First-principles data

Within HSE06@PBE, NaAgIn₂S₄ (C2/m) is found to have a calculated minimum direct energy gap of 2.030 eV.